Calculated properties

## hexagonal magnesium zinc oxide MgZnO2 (space group P63mc), neutral point defect Cu_{i}, supercell size: 32 atoms
r2SCAN results
maximum host-atom displacement: 0.787 angstrom

## Ca4NBiSe (space group Cmcm), neutral H interstitial, 28-atom cell
r2SCAN results
maximum host-atom displacement: 0.692 angstrom

## monoclinic Hf4SSe7 (space group Pm), neutral point defect Hf_{i}, supercell size: 24 atoms
r2SCAN+D3(BJ) results
maximum host-atom displacement: 0.080 angstrom

## monoclinic lanthanum platinum boride LaPt3B (space group Pm), neutral point defect B_{Pt} (12-fold site), supercell size: 30 atoms
r2SCAN results
maximum host-atom displacement: 1.386 angstrom

## Mg4SnSiO8 (space group P3m1), neutral Sn interstitial, 42-atom cell
HSE06 results
maximum host-atom displacement: 2.489 angstrom

## tetragonal Y4Ag intermetallic (space group I4/m), neutral point defect Y_{i}, supercell size: 25 atoms
r2SCAN results
maximum host-atom displacement: 1.541 angstrom

## monoclinic vanadium telluride V2Te9 (space group C2/c), neutral point defect F_{i}, supercell size: 44 atoms
r2SCAN+D3(BJ) results
remark: doubtful
maximum host-atom displacement: 1.416 angstrom

## trigonal strontium bismuth oxide SrBi2O6 (space group P-31m), neutral point defect H_{i}, supercell size: 27 atoms
r2SCAN results
maximum host-atom displacement: 0.269 angstrom

## CaPtAuAl2 (space group P4/nmm), neutral N interstitial, 30-atom cell
r2SCAN results
maximum host-atom displacement: 0.448 angstrom

## monoclinic Ga4AlAs3Sb2 (space group Cm), neutral point defect Al_{i}, supercell size: 30 atoms
r2SCAN results
maximum host-atom displacement: 0.138 angstrom

## Hf3Ge (space group P1), neutral Ge interstitial, 32-atom cell
r2SCAN results
maximum host-atom displacement: 0.408 angstrom

## orthorhombic AcBr2I (space group Cmcm), neutral point defect Br_{i}, supercell size: 24 atoms
r2SCAN+D3(BJ) results
maximum host-atom displacement: 0.830 angstrom

## cubic sodium titanium oxide NaTi2O4 (space group Fd-3m), neutral point defect N_{i}, supercell size: 28 atoms
r2SCAN results
maximum host-atom displacement: 1.131 angstrom

## trigonal zirconium oxide Zr2O (space group P-31m), neutral point defect O_{i}, supercell size: 27 atoms
r2SCAN results
maximum host-atom displacement: 0.054 angstrom

## hexagonal BaAu4In6 intermetallic (space group P-6m2), neutral point defect H_{i}, supercell size: 33 atoms
r2SCAN results
maximum host-atom displacement: 0.358 angstrom

## trigonal BaSbAsO6 (space group P312), neutral point defect H_{i}, supercell size: 27 atoms
r2SCAN results
maximum host-atom displacement: 0.916 angstrom

## orthorhombic silver copper bismuth oxide AgCuBiO4 (space group Imma), neutral point defect Bi_{i}, supercell size: 28 atoms
r2SCAN results
maximum host-atom displacement: 2.011 angstrom

## AuAsTe (space group P-1), neutral Ar interstitial, 30-atom cell
PBEsol results
maximum host-atom displacement: 1.636 angstrom

## Y2AuIn8 (space group P4/mmm), neutral Y interstitial, 33-atom cell
r2SCAN results
maximum host-atom displacement: 0.290 angstrom

## Pd2S3 (space group Pmmn), neutral H interstitial, 30-atom cell
r2SCAN+D3(BJ) results
maximum host-atom displacement: 0.083 angstrom

## orthorhombic RuRhAl12 intermetallic (space group Amm2), neutral point defect N_{i}, supercell size: 28 atoms
PBEsol results
maximum host-atom displacement: 0.163 angstrom

## monoclinic Na2CS3 (space group C2/c), neutral point defect Li_{i}, supercell size: 36 atoms
r2SCAN results
maximum host-atom displacement: 0.598 angstrom

## trigonal InSb2Se3 (space group P-3m1), neutral point defect Sb_{i}, supercell size: 48 atoms
r2SCAN+D3(BJ) results
maximum host-atom displacement: 0.535 angstrom

## monoclinic ZrVSi2O7 (space group C2), neutral point defect Zr_{i}, supercell size: 33 atoms
r2SCAN results
maximum host-atom displacement: 2.077 angstrom

## monoclinic tin silicide SnSi7 (space group P21/m), neutral point defect F_{i}, supercell size: 32 atoms
r2SCAN results
maximum host-atom displacement: 0.304 angstrom

## hexagonal YCo3Ga2 intermetallic (space group P6/mmm), neutral point defect Ga_{i}, supercell size: 36 atoms
PBEsol results
maximum host-atom displacement: 2.385 angstrom

## monoclinic Sn7SiGe8 (space group Cm), neutral point defect V_{Ge} (site 8 of 8), supercell size: 48 atoms
r2SCAN results
maximum host-atom displacement: 2.183 angstrom

## triclinic H2CuFe2As2O10 (space group P-1), neutral point defect Cu_{i}, supercell size: 34 atoms
r2SCAN results
remark: not the ground state
maximum host-atom displacement: 0.137 angstrom

## triclinic Ru3Ir2Cu2Al3 intermetallic (space group P-1), neutral point defect V_{Ru} (14-fold site), supercell size: 30 atoms
r2SCAN results
maximum host-atom displacement: 0.173 angstrom

## monoclinic indium gallium phosphide InGa2P3 (space group P2), neutral point defect O_{i}, supercell size: 24 atoms
r2SCAN results
maximum host-atom displacement: 0.480 angstrom

## rhombohedral chromium sulfide CrS2 (space group R3m), neutral point defect O_{i}, supercell size: 48 atoms
rVV10 results
maximum host-atom displacement: 0.307 angstrom

## hexagonal scandium arsenide ScAs (space group P63/mmc), neutral point defect As_{i}, supercell size: 32 atoms
r2SCAN results
maximum host-atom displacement: 0.280 angstrom